Relaxed structures from a DFT study of a free-standing (101) film of 6 cation layers cut from tetragonal (P42/nmc) ZrO2; indexed on a 3.6 × 3.6 × 5.2 Å cell, bare, doped with 1 Ta for Zr and 1 N for O per 45 Å² cell

They can include metastable forms, forms that only their symmetry keeps from distorting, and reference structures, such as a clean host or a free molecule. Many lattices were held, and may come from another functional. Learned potentials proposed many of the starting structures, and made any amorphous part.

A film (1 N, 47 O, 1 Ta and 23 Zr atoms), relaxed in r2SCAN+rVV10:
72
Lattice="7.1895 0 0 3.5947 6.3247 0 0 0 30.6" pbc="T T F"
O 3.584 0.192 6.995
O 7.144 0.185 6.983
O 5.405 3.689 7.194
O 8.993 3.682 7.197
Zr 3.6 4.637 7.812
Zr 7.191 4.633 7.809
Zr 1.841 1.388 7.934
Zr 5.429 1.363 7.928
O 3.615 2.269 8.493
O 7.211 2.253 8.502
O 5.378 5.83 8.739
O 8.985 5.816 8.755
O 3.605 4.416 9.905
O 7.18 4.414 9.892
O 1.82 1.631 10.156
O 5.404 1.631 10.153
Zr 7.204 2.528 10.747
Zr 3.613 2.53 10.753
Zr 5.401 5.652 10.799
Zr 9 5.653 10.811
O 3.606 0.192 11.391
O 7.198 0.215 11.377
O 5.408 3.757 11.654
O 8.989 3.761 11.651
O 3.616 2.324 12.834
O 7.21 2.335 12.849
O 5.389 5.901 13.13
O 9.005 5.904 13.152
Zr 3.595 0.448 13.719
Zr 7.205 0.46 13.723
Zr 5.398 3.603 13.73
Zr 8.97 3.601 13.742
O 3.596 4.424 14.344
O 7.177 4.482 14.308
O 1.833 1.722 14.609
O 5.423 1.727 14.622
O 7.316 0.241 15.778
O 3.608 0.295 15.807
O 5.405 3.872 16.146
O 8.941 3.856 16.064
Zr 3.544 4.705 16.649
Zr 1.78 1.525 16.684
Zr 5.31 1.596 16.686
Zr 7.188 4.746 16.738
O 7.164 2.313 17.328
O 3.531 2.487 17.254
O 9.048 6.018 17.494
O 5.545 6.044 17.689
O 7.503 4.432 18.742
O 3.615 4.651 18.748
O 5.226 1.764 18.974
O 1.83 1.855 19.243
Zr 7.036 2.586 19.594
Zr 8.979 5.851 19.567
Zr 3.58 2.803 19.713
Zr 5.203 5.941 19.772
N 7.036 0.518 20.39
O 3.584 0.092 20.486
O 5.423 3.972 20.475
O 9.427 4.16 20.803
O 4.143 2.276 21.647
O 7.341 2.814 21.618
O 5.209 5.941 22.066
Zr 3.443 0.497 22.542
Zr 7.193 0.947 22.495
Ta 5.365 3.732 22.572
Zr 8.941 3.928 22.721
O 9.051 6.131 22.719
O 1.925 1.853 23.268
O 7.035 4.745 23.253
O 3.743 4.203 23.399
O 5.915 2.284 23.617

A film (1 N, 47 O, 1 Ta and 23 Zr atoms), relaxed in r2SCAN+rVV10:
72
Lattice="7.1895 0 0 3.5947 6.3247 0 0 0 30.5" pbc="T T F"
O 3.551 0.247 7.003
O 7.161 0.249 7.005
O 5.394 3.741 7.207
O 8.991 3.748 7.204
Zr 3.59 4.692 7.822
Zr 7.187 4.692 7.825
Zr 1.832 1.425 7.939
Zr 5.429 1.442 7.945
O 3.608 2.32 8.51
O 7.207 2.323 8.506
O 5.379 5.878 8.762
O 8.971 5.884 8.757
O 3.586 4.475 9.91
O 7.185 4.474 9.913
O 1.808 1.687 10.166
O 5.406 1.694 10.162
Zr 3.605 2.588 10.758
Zr 7.204 2.587 10.764
Zr 5.397 5.713 10.82
Zr 8.993 5.707 10.814
O 3.604 0.267 11.393
O 7.192 0.262 11.398
O 5.389 3.816 11.661
O 8.987 3.819 11.665
O 3.591 2.392 12.855
O 7.198 2.39 12.853
O 5.402 5.968 13.144
O 8.988 5.955 13.157
Zr 3.603 0.518 13.722
Zr 7.193 0.51 13.738
Zr 5.395 3.657 13.741
Zr 8.995 3.664 13.757
O 3.61 4.524 14.323
O 7.183 4.512 14.35
O 1.796 1.772 14.625
O 5.4 1.786 14.617
O 3.625 0.338 15.799
O 7.169 0.329 15.818
O 5.39 3.897 16.119
O 8.999 3.941 16.084
Zr 1.801 1.597 16.684
Zr 5.39 1.617 16.698
Zr 3.609 4.773 16.722
Zr 7.187 4.784 16.674
O 3.568 2.461 17.294
O 7.22 2.487 17.274
O 8.977 6.033 17.591
O 5.411 6.073 17.571
O 3.693 4.6 18.775
O 7.108 4.618 18.782
O 5.41 1.914 18.976
O 1.773 1.812 19.104
Zr 7.184 2.738 19.595
Zr 8.975 5.893 19.63
Zr 3.586 2.687 19.68
Zr 5.434 5.901 19.703
N 3.673 0.436 20.377
O 7.108 0.433 20.363
O 9.032 4.042 20.511
O 5.369 3.912 20.646
O 7.345 2.611 21.642
O 3.459 2.597 21.758
O 5.338 6.081 21.941
Zr 3.575 0.618 22.445
O 9.024 5.961 22.409
Zr 7.239 0.797 22.535
Zr 8.995 3.736 22.58
Ta 5.356 3.81 22.615
O 5.455 2.039 23.304
O 6.98 4.609 23.259
O 3.787 4.532 23.377
O 1.673 1.828 23.497

A film (1 N, 47 O, 1 Ta and 23 Zr atoms), relaxed in r2SCAN+rVV10:
72
Lattice="7.1895 0 0 3.5947 6.3247 0 0 0 30.5" pbc="T T F"
O 3.527 0.255 7.008
O 7.09 0.25 7.001
O 8.95 3.743 7.215
O 5.361 3.755 7.209
Zr 3.555 4.701 7.829
Zr 7.146 4.699 7.825
Zr 5.397 1.427 7.941
Zr 1.806 1.455 7.952
O 3.578 2.33 8.512
O 7.168 2.32 8.517
O 5.331 5.893 8.757
O 8.934 5.882 8.769
O 3.553 4.479 9.919
O 7.138 4.48 9.912
O 1.777 1.699 10.169
O 5.366 1.691 10.173
Zr 3.574 2.593 10.77
Zr 7.162 2.593 10.764
Zr 5.361 5.713 10.817
Zr 8.954 5.718 10.826
O 3.56 0.264 11.405
O 7.161 0.272 11.398
O 5.357 3.823 11.67
O 8.944 3.821 11.666
O 3.566 2.394 12.858
O 7.151 2.395 12.861
O 5.354 5.959 13.162
O 8.959 5.97 13.151
Zr 3.558 0.512 13.744
Zr 7.158 0.521 13.728
Zr 8.949 3.659 13.747
Zr 5.359 3.666 13.762
O 7.165 4.527 14.328
O 3.55 4.514 14.357
O 1.77 1.787 14.623
O 5.354 1.774 14.629
O 3.541 0.331 15.824
O 7.183 0.34 15.805
O 5.366 3.942 16.09
O 8.947 3.899 16.124
Zr 1.757 1.619 16.704
Zr 5.358 1.597 16.69
Zr 3.554 4.786 16.679
Zr 7.166 4.775 16.726
O 3.587 2.488 17.278
O 7.126 2.462 17.3
O 5.346 6.035 17.594
O 8.972 6.074 17.578
O 3.482 4.619 18.788
O 7.249 4.601 18.779
O 1.778 1.914 18.982
O 5.33 1.815 19.109
Zr 3.551 2.739 19.6
Zr 5.343 5.894 19.634
Zr 7.142 2.689 19.685
Zr 8.992 5.902 19.71
O 3.477 0.434 20.368
N 7.229 0.436 20.384
O 5.407 4.046 20.519
O 8.929 3.913 20.649
O 3.716 2.613 21.645
O 7.023 2.598 21.764
O 8.894 6.078 21.948
O 5.393 5.964 22.418
Zr 7.129 0.619 22.451
Zr 3.606 0.801 22.54
Zr 5.368 3.74 22.586
Ta 8.915 3.811 22.62
O 1.83 2.042 23.311
O 3.35 4.61 23.263
O 7.345 4.529 23.386
O 5.237 1.827 23.499

A film (1 N, 47 O, 1 Ta and 23 Zr atoms), relaxed in r2SCAN+rVV10:
72
Lattice="7.1895 0 0 3.5947 6.3247 0 0 0 30.5" pbc="T T F"
O 3.56 0.276 6.978
O 7.16 0.278 6.982
O 5.414 3.77 7.189
O 9.01 3.775 7.184
Zr 3.607 4.722 7.803
Zr 7.204 4.723 7.803
Zr 1.865 1.459 7.916
Zr 5.461 1.467 7.923
O 3.631 2.349 8.488
O 7.231 2.352 8.487
O 5.39 5.91 8.738
O 8.982 5.912 8.738
O 3.602 4.504 9.89
O 7.195 4.504 9.891
O 1.832 1.715 10.144
O 5.428 1.723 10.141
Zr 3.628 2.616 10.736
Zr 7.227 2.616 10.737
Zr 5.419 5.741 10.796
Zr 9.013 5.735 10.799
O 3.623 0.294 11.373
O 7.213 0.293 11.374
O 5.405 3.841 11.639
O 9.001 3.845 11.641
O 3.602 2.419 12.833
O 7.219 2.419 12.833
O 5.415 5.989 13.12
O 9.009 5.983 13.133
Zr 3.616 0.542 13.706
Zr 7.212 0.541 13.706
Zr 5.411 3.681 13.717
Zr 9.006 3.669 13.739
O 3.623 4.544 14.315
O 7.2 4.543 14.315
O 1.816 1.79 14.615
O 5.411 1.805 14.586
O 3.629 0.362 15.785
O 7.194 0.363 15.785
O 5.41 3.915 16.079
O 9.006 3.944 16.051
Zr 3.617 4.801 16.643
Zr 7.203 4.8 16.642
Zr 1.814 1.607 16.709
Zr 5.41 1.633 16.666
O 3.6 2.498 17.274
O 7.22 2.5 17.273
O 9.005 6.034 17.514
O 5.409 6.067 17.555
O 3.64 4.651 18.735
O 7.178 4.654 18.734
O 5.412 1.821 18.953
O 1.815 1.838 19.099
Zr 9.003 5.89 19.547
Zr 3.648 2.761 19.612
Zr 7.175 2.765 19.617
Zr 5.41 5.806 19.699
O 3.71 0.389 20.363
O 7.109 0.381 20.366
O 8.998 4.096 20.508
N 5.413 3.882 20.576
O 3.389 2.543 21.659
O 7.435 2.53 21.663
O 5.412 6.134 21.877
O 9.002 5.99 22.417
Zr 3.564 0.714 22.52
Zr 7.25 0.695 22.517
Ta 5.409 3.819 22.531
Zr 9.001 3.744 22.554
O 5.407 2.038 23.233
O 3.797 4.603 23.222
O 7.023 4.59 23.225
O 1.829 1.77 23.522

A film (1 N, 47 O, 1 Ta and 23 Zr atoms), relaxed in r2SCAN+rVV10:
72
Lattice="7.1895 0 0 3.5947 6.3247 0 0 0 30.7" pbc="T T F"
O 3.479 0.207 6.995
O 7.106 0.21 6.995
O 5.331 3.697 7.207
O 8.922 3.712 7.198
Zr 3.522 4.656 7.817
Zr 7.122 4.654 7.818
Zr 1.766 1.379 7.93
Zr 5.359 1.414 7.943
O 3.539 2.282 8.5
O 7.143 2.278 8.51
O 8.908 5.85 8.746
O 5.309 5.839 8.76
O 3.513 4.434 9.905
O 7.12 4.437 9.902
O 1.75 1.645 10.168
O 5.333 1.661 10.158
Zr 7.141 2.547 10.755
Zr 3.536 2.552 10.762
Zr 5.334 5.685 10.819
Zr 8.936 5.669 10.801
O 3.549 0.216 11.405
O 7.127 0.231 11.376
O 5.32 3.784 11.656
O 8.912 3.783 11.661
O 7.112 2.337 12.847
O 3.507 2.35 12.854
O 5.321 5.968 13.136
O 8.958 5.92 13.156
Zr 3.553 0.457 13.715
Zr 5.363 3.603 13.724
Zr 7.134 0.487 13.754
Zr 8.944 3.651 13.755
O 7.126 4.504 14.231
O 3.587 4.475 14.352
O 5.31 1.733 14.625
O 1.684 1.776 14.66
O 3.46 0.238 15.79
O 7.072 0.293 15.866
O 8.916 4.109 16.028
O 5.429 3.871 16.09
Zr 3.612 4.678 16.644
Zr 1.788 1.478 16.684
Zr 5.39 1.655 16.716
Zr 7.169 4.777 16.761
O 3.511 2.475 17.011
O 7.266 2.482 17.289
O 5.281 5.936 17.644
O 8.711 6.234 17.796
O 3.107 4.428 18.649
O 5.33 2.411 18.835
O 7.143 4.625 18.905
O 1.873 1.804 19.06
Zr 7.233 2.64 19.544
Ta 9.006 5.711 19.697
Zr 5.531 6.017 19.726
O 7.028 0.423 19.777
Zr 3.602 2.759 19.774
N 3.849 0.515 20.277
O 8.86 3.928 20.63
O 4.974 4.271 20.709
O 6.791 2.454 21.536
O 1.742 0.324 21.859
O 3.454 2.628 21.914
O 9.248 6.03 21.905
Zr 3.819 0.586 22.371
Zr 5.321 3.734 22.65
Zr 9.117 3.944 22.713
Zr 7.244 0.941 22.816
O 7.113 4.865 23.035
O 5.307 1.793 23.5
O 3.704 4.787 23.458
O 8.42 2.318 23.705

A film (1 N, 47 O, 1 Ta and 23 Zr atoms), relaxed in r2SCAN+rVV10:
72
Lattice="7.1895 0 0 3.5947 6.3247 0 0 0 30.6" pbc="T T F"
O 3.548 0.245 6.979
O 7.184 0.25 6.985
O 5.39 3.733 7.192
O 8.988 3.754 7.18
Zr 3.586 4.692 7.801
Zr 7.189 4.692 7.804
Zr 1.816 1.41 7.914
Zr 5.415 1.455 7.93
O 3.596 2.316 8.49
O 7.203 2.323 8.489
O 5.382 5.873 8.747
O 8.973 5.887 8.729
O 3.585 4.474 9.888
O 7.186 4.474 9.893
O 5.4 1.697 10.139
O 1.803 1.677 10.152
Zr 3.594 2.586 10.737
Zr 7.203 2.586 10.744
Zr 5.395 5.716 10.808
Zr 8.99 5.703 10.786
O 3.608 0.263 11.379
O 7.181 0.26 11.379
O 5.388 3.809 11.64
O 8.985 3.819 11.638
O 3.565 2.388 12.833
O 7.22 2.386 12.836
O 8.986 5.935 13.141
O 5.396 5.981 13.116
Zr 3.607 0.512 13.705
Zr 7.18 0.505 13.718
Zr 5.392 3.648 13.712
Zr 8.991 3.661 13.738
O 3.622 4.52 14.3
O 7.165 4.517 14.314
O 1.798 1.754 14.625
O 5.392 1.783 14.567
O 3.698 0.324 15.799
O 7.086 0.317 15.804
O 8.991 3.997 16.031
O 5.394 3.853 16.095
Zr 7.173 4.762 16.648
Zr 1.808 1.579 16.669
Zr 5.389 1.603 16.678
Zr 3.616 4.753 16.684
O 3.538 2.48 17.227
O 7.255 2.485 17.22
O 5.395 6.041 17.485
O 8.984 6.024 17.715
O 3.706 4.586 18.734
O 7.059 4.597 18.732
O 5.396 2.029 18.843
O 1.796 1.76 19.067
Zr 7.186 2.706 19.522
Zr 3.601 2.679 19.626
Zr 5.423 5.853 19.633
Ta 9.011 5.816 19.672
O 7.049 0.44 20.111
N 3.796 0.388 20.212
O 8.99 4.016 20.351
O 5.304 3.932 20.588
O 7.308 2.588 21.564
O 3.342 2.504 21.699
O 5.361 6.244 21.817
O 9.141 5.916 21.958
Zr 3.763 0.513 22.335
Zr 7.262 0.847 22.563
Zr 9 3.721 22.587
Zr 5.338 3.788 22.607
O 7.125 4.763 23.136
O 5.372 1.812 23.231
O 3.643 4.569 23.333
O 1.409 1.984 23.621
